With r2SCAN meta-GGA, we obtain for ZnO in P3m1 (+3.6% biaxial strain in the (0001) plane, other dimensions held) an onset of strong absorption (10 per μm) of 2.856 eV, a reflectance at 589 nm of 12.85 %, a refractive index at 589 nm of 2.052, an extinction coefficient at 589 nm of 0.322, a refractive index at 193 nm of 2.009 and an extinction coefficient at 193 nm of 0.517. Measurements on unstrained ZnO (P63mc) find a refractive index of 2.1 (at 550 nm, transparent contact layer material).
Calculations on CuAu-ordered InAgS2 with r2SCAN meta-GGA yield an energy relative to the Pmn21 order of -72.32 meV/atom.
With r2SCAN+D4, we obtain for Be2Zn3Se5 in R3m a mean electron mass of 0.18 m_e.
With HSE06 hybrid DFT, we obtain for tetragonal PdHf in P4/nmm (+1.5% biaxial strain parallel to (110)) (remark: doubtful) a mean Fermi velocity of 3.045 10⁵ m/s.
Calculations on triclinic Ga2TeSe2 in P1 (+1.2% biaxial strain parallel to (001)) with GLLB-SC yield a theoretical smallest direct gap of 2.079 eV.
With OFR2, we obtain for tetragonal Al3Ru4Nb in P4/mmm a volume of 13.8 Å³/atom.
With mBEEF, we obtain for hexagonal CoCN2 in P63/mmc a density of states within about 0.2 eV of the Fermi level of 0.344 states/eV per atom.
With r2SCAN+D3(BJ), we obtain for tetragonal Bi2OS2 in P4/nmm a bulk modulus of 71 GPa.
Calculations on Cu2InSn in Pmmn (started as P21/m) with DFT-LDA (remark: doubtful: it includes the strain energy of another functional's geometry) yield an energy relative to the Pmmn structure of -0.010 meV/atom.
Calculations on trigonal Ni2Ru5Ge4 in P3m1 with MACE-MPA-0 (machine-learned potential) yield a lowest optical phonon at the zone centre (negative if imaginary) of 46.17 cm⁻¹.
With optB88-vdW, we obtain for triclinic Hf4CN2 in P1 (ordering with P1 symmetry, 75% of pairs unlike) a density of states within about 0.4 eV of the Fermi level of 0.296 states/eV per atom.
With PET-OMat-S (machine-learned potential), we obtain for monoclinic FeCo in C2/m (+3% biaxial strain parallel to (001)) an energy relative to the unstrained cell of -0.286 meV/atom and a mean in-plane stress, positive in tension of 0.441 GPa.